intact Zn–O bond near the amorphous HfO2/amorphous InGa3Zn2O8 interface, 0.2 Å into the amorphous InGa3Zn2O8 from interface 2, total charge 0, reaction: Zn-O + H2 → Zn-H + H-O; RPBE + transition-state theory with a kT/h prefactor (remark: one path at one site in one model; not checked against measurements); log10 of the zero-point-corrected reverse rate per second (at 125 °C) 4.9; log10 of the zero-point-corrected reverse rate per second (at 400 °C) 8.4
amorphous InGaZnO4 with a low mass density of 5.53 g cm⁻³, O atom (bonded to 1 In, 1 Ga and 1 Zn; 3.53 Å from the defect) at an O vacancy (charge +2; the missing O was bonded to 2 In, 1 Ga and 1 Zn; nearest metals Zn at 2.2 Å, In at 2.5 Å, In at 2.6 Å, Ga at 3.0 Å and Ga at 3.3 Å); DFT (r2SCAN) (remark: not checked against measurements; a learned potential made the glass; includes a lasting rearrangement of the glass; without the cell's charged background, about 0.2 eV higher per unit of positive charge; with the core hole its sign may differ); initial-state O 1s binding-energy shift (relative to its element's mean in the defect-free film) 0.45 eV; initial-state O 1s binding-energy shift (relative to the same atom without the defect) 0.20 eV
Ir_6 cluster supported on a WS2 monolayer, lowest form found, unreacted with the surface; DFT (PBEsol) (remark: the same calculation in r2SCAN+rVV10 missed its lab check; rests on an intact structure that is metastable against reacting with the surface); energy to split into adsorbed clusters of 4 and 2 atoms 4.37 eV
a-HfO2 slab with 6.7 surface OH per nm², reaction [C2H5S]* + HfCp(NMe2)3 → NMe2* + [C2H5S]Hf(C5H5)(NMe2)2 (HfCp(NMe2)3 = (cyclopentadienyl)tris(dimethylamido)hafnium) at a full inhibitor layer of ethanethiol (bound by EtSH + OH* → C2H5S* + H2O; 3.3 per nm²), less one molecule per cell,, 1.19 nm² cell; optB88-vdW//r2SCAN+rVV10 (remark: not checked against measurements; one patch of a glass that a learned potential made; the separated products may be too high); reaction energy (from the separated reactants to the separated products) 0.26 eV
SiHF2 adsorbed on W(110); RPBE//rev-vdW-DF2 (remark: the same calculation in rev-vdW-DF2 missed its lab check); formation energy (against HF(g), SiH4(g) and H2(g)) -3.39 eV
amorphous SiO2 with an areal OH density of 4.1 groups/nm², reaction O-H* + O-ZrCl3* → (O)2ZrCl2* + HCl (later ligand exchange; following O-H* + ZrCl4 → O-ZrCl3* + HCl; the grafted Zr is bonded to one O and one OH of the surface), 1.45 nm² cell; r2SCAN+rVV10 (remark: one patch of a glass that a learned potential made; the saddle may be that of another motion); H-Cl distance at the transition state (a bond that the reaction forms) 1.35 Å; O-H distance at the transition state (a bond that the reaction breaks) 1.64 Å; Zr-Cl distance at the transition state (a bond that the reaction breaks) 2.90 Å; lower bound on the transition state's imaginary frequency 39 cm-1
m-zirconia, Si-for-Zr substitution (Si(Zr)), net spin 0 μB at charge 0 and 1 μB at charge -1, in a metastable form at charge 0; DFT (r2SCAN) (remark: the host also self-traps holes; such values missed their lab check); emission width at 0 K (hole capture at charge -1) 0.42 eV
isolated system of one neutral barium atom and one neutral lutetium atom, lowest electronic state found, head-on collision, by centre-of-mass energy; scalar-relativistic CCSD(T) (remark: not checked against measurements); distance of closest approach (at 1 eV) 2.582 Å; distance of closest approach (at 3 eV) 2.254 Å; distance of closest approach (at 30 eV) 1.606 Å; distance of closest approach (at 100 eV) 1.277 Å; distance of closest approach (at 300 eV) 1.004 Å; distance of closest approach (at 1000 eV) 0.747 Å
gas-phase dissociative electron attachment e⁻ + IrCp(CNMe) → IrCp⁻ + CNMe, CNMe: methyl isocyanide; r2SCAN-D4//ωB97X-D3(BJ) (remark: not checked against measurements; a ground state's spin is unsure); thermochemical threshold energy at 0 K 2.03 eV
zinc-blende cadmium sulfide, Si-for-S substitution (Si(S)), in the growth that favours it most, with chemical potentials relative to the elements of 0 eV for Si and -1.61 eV for S; r2SCAN with HSE06 band edges (remark: not checked against measurements); formation energy with Fermi level in mid gap 2.58 eV
reaction Ir(EtCp)* → Ir(cyclo[C(CHCH3)CHCHCHCH])* + H* on Si-terminated IrSi(011) (axes b < a < c); RPBE//rev-vdW-DF2 (remark: the barrier may be too low, as DFT didn't follow the whole path); activation barrier from the adsorbed reactant 1.15 eV
reaction MoCl4(g) + CH3OH(g) → Mo(s) + CO(g) + 4 HCl(g); ωB97M(2) with measured sublimation enthalpies (remark: the same calculation in ωB97M-V missed its lab check); reaction enthalpy at 298 K 0.62 eV
the reaction CCHCCHO* → CCHCCO* + H* on Ru(10-15); rev-vdW-DF2; C-H distance in the transition state (breaking bond) 1.47 Å; magnitude of the transition state's imaginary frequency (rigid slab) 695 cm-1; net Bader charge on the adsorbate in the transition state -1.31 e; zero-point correction to the forward barrier -0.15 eV
O vacancy decorated with 2 H atoms near the amorphous SiO2/amorphous InGaZnO4 interface, 0.3 Å into the amorphous SiO2 from interface 1; hybrid DFT (HSE06) (remark: one site in one model; not checked against measurements); binding energy (positive if bound) relative to 2 free H atoms (charge +1 before and after) 3.52 eV; binding energy (positive if bound) relative to 2 free H atoms (charge 0 before and after) 5.03 eV
gas-phase reaction Cr(C6H6)(CO)3 → Cr(C6H6)(CO)2 + CO; a collision-limit estimate on ωB97M-V//PBE0-D3(BJ) (remark: not checked against measurements; unsure, as CCSD(T) disagrees; a ground state's spin is unsure); log10 of an upper bound on the high-pressure rate constant in s⁻¹ (200 °C) 0.2; log10 of an upper bound on the high-pressure rate constant in s⁻¹ (300 °C) 3.5; log10 of an upper bound on the high-pressure rate constant in s⁻¹ (400 °C) 5.8
hydroxylated anatase TiO2(001) (4.7 nm⁻² terminal OH) with 1.6 nm⁻² adsorbed HCl, 1.28 nm² cell; r2SCAN+rVV10 (remark: from a provisional projection); mean ICOHP of the intact back bonds to Ti before the modification (surface O bonded to 1 H of the added atoms) -6.21 eV; mean ICOHP of the intact back bonds to Ti after the modification (surface O bonded to 1 H of the added atoms) -3.20 eV
corundum (alumina), As-for-Al substitution (As(Al)), in its lowest form at each charge; DFT (r2SCAN) (remark: not checked against measurements); relaxation volume (charge +2, Fermi level at the valence band top) 3.0 Å³; relaxation volume (charge +2, Fermi level at the conduction band bottom) 18.9 Å³; slope of the formation energy with tensile biaxial strain in the (001) plane (charge +2, Fermi level at the valence band top) 93 meV/%; slope of the formation energy with tensile strain under uniaxial stress along [100] (charge +2, Fermi level at the valence band top) 33 meV/%
clean copper (111) surface, reaction NMe3 → C3H8N* + H* (by C-H scission; NMe3 = trimethylamine), 0.88 nm² cell; optB88-vdW//r2SCAN+rVV10 (remark: r2SCAN+rVV10 missed its lab check on barriers); activation barrier (from the adsorbed state) 1.18 eV; transition-state energy (relative to the separated reactants) 0.29 eV
porous OSG low-k dielectric (SiCOH) with Si:CH3 = 3:2 (represented by Si27C18O45H54), reaction Si-O + NH3 → Si-NH2 + H-O of one molecule with one Si-O bond, at one 1.62 Å bond picked as typical, with the attacked Si bonded to 3 O and 1 C, and the leaving O to 2 Si at an angle of 141° to the bond, with the molecule beside it, before it reacts; r2SCAN+rVV10 (remark: the glass is a bond-switching model); distance from the attacked Si to the leaving O 1.63 Å; distance from the attacked Si to the molecule's N 4.06 Å; distance from the molecule's N to the transferred H 1.02 Å; distance from the leaving O to the transferred H 2.55 Å
the reaction cyclo[C(CH2)CHCHCHCH]* + O* → cyclo[C(CH)CHCHCHCH]* + OH* on Rh(111); rev-vdW-DF2; C-H distance in the transition state (breaking bond) 1.52 Å; H-O distance in the transition state (forming bond) 1.15 Å; magnitude of the transition state's imaginary frequency (rigid slab) 1112 cm-1; net Bader charge on the adsorbate in the transition state -0.79 e; zero-point correction to the forward barrier -0.18 eV
amorphous Ga-Zn-O with Ga:Zn = 1:2, O atom (bonded to 4 Zn; 2.77 Å from the defect) at an O vacancy holding two H (charge 0; as two H on metals; the missing O was bonded to 2 Ga and 1 Zn; nearest metals Ga at 1.8 Å, Zn at 2.0 Å, Zn at 2.5 Å, Zn at 2.6 Å and Zn at 3.5 Å); LAK on r2SCAN geometries (remark: such values missed their lab check; a learned potential made the glass; includes a lasting rearrangement of the glass); quadrupole coupling C_Q of ¹⁷O 2.46 MHz
AlN (wurtzite), Sr content 4.17% and Si content 4.17% of cation sites, stress-free, one quasi-random Al44Sr2Si2N48 cell, single domain; DFT (PBEsol) (remark: not checked against measurements); piezoelectric constant e33 1.56 C/m²; piezoelectric constant e31 -0.55 C/m²; piezoelectric constant e15 -0.39 C/m²; piezoelectric constant e31,f of a clamped film -1.05 C/m²
breaking of the Ge-O bond in a cluster model of GeO2, Ge(OH)F2-OGe(OH)3, on reaction with H3PO4 in the aqueous phase, 3 further explicit waters, etchant at 1 mol/L, associative path; PBE0-D3(BJ)/SMD//B3LYP-D4 (remark: this method missed its lab check; the change with temperature is unreliable); log10 of the Eyring rate per bond in s⁻¹ (80 °C, 1 mol/L of etchant) 8.2; log10 of the Eyring rate per bond in s⁻¹ (160 °C, 1 mol/L of etchant) 7.6
the gas-phase reaction GaCl2(NHtBu) → GaCl2 + NHtBu; CCSD(T)//PBE0-D3(BJ) (remark: not checked against measurements); bond dissociation enthalpy at 298 K 349.3 kJ/mol
anatase TiO2 with 1 Bi for Ti and 1 interstitial H in 8 formula units, lowest arrangement found, stress-free, space group P1, the ideal anatase cell's axes a ≤ b; r2SCAN+rVV10 (remark: not checked against measurements; includes local shifts around the defects); mean polar displacement of Ti along a 0.026 Å; mean polar displacement of Ti along b 0.042 Å; mean polar displacement of Ti along c 0.055 Å
half-slipped configuration for 1/6[11-2] slip on (111) in a random fcc Al0.917Mg0.083 alloy, without segregation; PBEsol on r2SCAN geometries (remark: not checked against measurements); generalized stacking fault energy 152 mJ/m²
rock-salt zirconium monophosphide; r2SCAN + Boltzmann transport with electron-phonon scattering (remark: this method missed its lab check); phonon-limited resistivity at 295 K 27.6 μΩ cm; electron mean free path at 295 K, as ρλ over the phonon-limited resistivity 3.43 nm
SiO2/4H-SiC (polar faces, model 3), Si atom (bonded to 4 O at 1.61 to 1.63 Å; 5.3 Å into the amorphous SiO2 from the interface at the C face (000-1) of 4H-SiC) in a stack; hybrid DFT (HSE06) (remark: one small model of the interface); intrinsic-atomic-orbital (IAO) charge of Si (ground state) 1.85 e
the gas-phase ion-pair formation e⁻ + In(iPr)3 → In(iPr)2⁺ + iPr⁻ + e⁻; ωB97M-V//ωB97X-D3(BJ) (remark: not checked against measurements); thermochemical threshold energy at 0 K 8.10 eV
α-silicon nitride, B at an interstitial site (B(i)); r2SCAN with HSE06 band edges (remark: a lower state may be missing); highest stable charge 3 e; lowest stable charge -3 e
InF3(01-12) slab, reaction In(CO)* + 3 F* → In vacancy + InF3(CO)(g) at a top In atom (originally bonded to 6 F), 1.17 nm² cell; RPBE//r2SCAN+rVV10 (remark: not checked against measurements); desorption energy of the etch product 2.96 eV
a-In–Ga–Zn–O with cation ratio In:Ga:Zn = 1:3:6, O atom (bonded to 1 Ga and 3 Zn; 3.03 Å from the defect) at interstitial H (charge -1; as a hydroxyl; nearest metals Zn at 2.4 Å, Zn at 2.4 Å, In at 2.6 Å, Zn at 2.7 Å and Zn at 2.7 Å); HSE06 on r2SCAN geometries (remark: such values missed their lab check; a learned potential made the glass; metals trap two of the electrons, and in HSE06 such forms are almost never as stable as charge +1); quadrupole coupling C_Q of ¹⁷O 2.71 MHz